{"formula": "SnCdS2", "sg": "Cm", "xc": "PBE+D3(BJ)", "mean distance from the Cd site to its 3 nearest neighbours [Å]": 2.719}
{"formula": "monoclinic SnCdSeTe", "sg": "Pm", "xc": "r2SCAN+rVV10", "mean distance from the Cd site to its 3 nearest neighbours [Å]": 2.902}